{"compound": "MgTi3Fe4", "space_group": "R-3m", "method": "r²SCAN", "remark": "doubtful", "bulk modulus B0 [GPa]": 104}
{"compound": "TiWCo6", "space_group": "Fm-3m", "method": "PET-OMat-S (machine-learned potential)", "bulk modulus B0 [GPa]": 212}
{"compound": "CrPt3", "space_group": "P63/mmc", "method": "MACE-MPA-0 (machine-learned potential)", "bulk modulus B0 [GPa]": 226}
{"compound": "MgHg3STe3", "space_group": "Amm2, no. 38", "method": "GGA-PBEsol", "bulk modulus B0 [GPa]": 43}
{"compound": "Pb4SnS2Se3", "space_group": "R-3m", "method": "PET-OMat-S (machine-learned potential)", "bulk modulus B0 [GPa]": 48}
{"compound": "MnCr3Ga4", "space_group": "P4/mmm, no. 123", "method": "PET-OMat-S (machine-learned potential)", "bulk modulus B0 [GPa]": 116}
{"compound": "Ga5AlN6", "space_group": "Pmm2, no. 25", "method": "PET-OMat-S (machine-learned potential)", "bulk modulus B0 [GPa]": 170}
{"compound": "Hg2RhAl3", "space_group": "R-3m, no. 166", "system": "at 10 GPa", "method": "PET-OMat-S (machine-learned potential)", "bulk modulus B0 [GPa]": 137}
{"compound": "CsTlIn2ICl3", "space_group": "Pm, no. 6", "method": "PET-OMat-S (machine-learned potential)", "remark": "doubtful: it relaxed to a cell whose proportions differ from the given one's by over 8%", "bulk modulus B0 [GPa]": 8}
{"compound": "Cd2InSbO6", "space_group": "R3, no. 146", "method": "r²SCAN", "bulk modulus B0 [GPa]": 165}
{"compound": "WMo2S2Se4", "space_group": "Cm, no. 8", "method": "PET-OMAD-S+D3(BJ) (machine-learned potential)", "bulk modulus B0 [GPa]": 74}
{"compound": "Mg3CdPbSeTe4", "space_group": "Cm, no. 8", "method": "r²SCAN", "bulk modulus B0 [GPa]": 36}
{"compound": "Cu2CdSiTe4", "space_group": "Ama2, no. 40", "method": "PET-OMat-S+D3(BJ) (machine-learned potential)", "bulk modulus B0 [GPa]": 54}
{"compound": "Sn4HgSe5", "space_group": "I4/mmm", "method": "PET-OMat-S (machine-learned potential)", "bulk modulus B0 [GPa]": 45}
{"compound": "Sr4ZnCdSi4O2S12", "space_group": "P-4, no. 81", "method": "r²SCAN", "bulk modulus B0 [GPa]": 46}
{"compound": "IrSn2", "space_group": "Fm-3m, no. 225", "method": "HSE12s", "bulk modulus B0 [GPa]": 136}